First-principles data

With DFT (PBEsol), we obtain for the MoCo₃Al₂ (101) surface in P4/mmm, No. 123 (5.2 Å thick layer) a work function of 4.19 eV.
With HSE06 hybrid DFT, we obtain for the V₃Rh₇ (100) surface in C2/m, No. 12 (13.3 Å thick layer) a work function of 4.25 eV.
Calculations on the Hf₃N₂ (101̄1) surface in R3̄c, No. 167 (9.1 Å thick layer) with DFT (PBEsol) yield a work function of 3.12 eV.
Calculations on a (010) film of PtPd4Bi (about 8 Å thick (on the ordered crystal's own axes), with Ni for the outermost Pd) with r2SCAN meta-GGA (remark: doubtful) yield a work function of 4.29 eV.
With BEEF-vdW, we obtain for an isolated sheet of ZrReS₄ in C2/m, No. 12 (number of layers: 1) a work function of 5.96 eV.
Calculations on an isolated sheet of TaW₄S₈Se₂ in Cm, No. 8 (2 layers thick) with optB88-vdW yield a work function of 5.75 eV.
With r2SCAN+SOC, we obtain for the Zr₃Nb₂N₅ (110) surface in C2/m, No. 12 (12.0 Å thick layer) a work function of 3.47 eV.
With r2SCAN meta-GGA, we obtain for the (100) surface of Pd7CuAs2 in I4/mmm (5.9 Å film) a work function of 4.65 eV.
Calculations on a (110)-cut slab of Ag₃CuAl₂ (roughly 9 angstroms thick, using the ordered phase's crystallographic axes, outermost silver atoms replaced by gold) with HSE06 hybrid DFT yield a work function of 4.46 eV.
Calculations on the Sc₄TiO₄Se₄ (100) surface in C2/m, No. 12 (19.7 Å thick layer) with r2SCAN meta-GGA yield a work function of 4.00 eV.
Calculations on the CaY₄Rh₅ (110) surface in P4/mmm, No. 123 (9.6 Å thick layer) with DFT (PBEsol) yield a work function of 3.57 eV.
With DFT (PBEsol), we obtain for the PtNiAl₂ (110) surface in Fm3̄m, No. 225 (6.3 Å thick layer) a work function of 4.81 eV.
Calculations on the ScAu₂Zn (110) surface in Fm3̄m, No. 225 (4.6 Å thick layer) with HISS yield a work function of 4.18 eV.
With DFT-LDA, we obtain for the Rh₄NiZn (010) surface in C2/m, No. 12 (7.9 Å thick layer) a work function of 4.48 eV.
Calculations on the (11-20) surface of Hf4GeC2Bi in P-6m2 (8.3 Å film) with HISS yield a work function of 3.91 eV.
With SG4, we obtain for the Mg₅HfAu₆ (100) surface in C2/m, No. 12 (7.0 Å thick layer) a work function of 3.99 eV.